DFT results

| compound | space group | functional | calculated Eg [eV] |
|---|---|---|---|
| KAgSbCl6 | C2 | MS1 | 0.00 |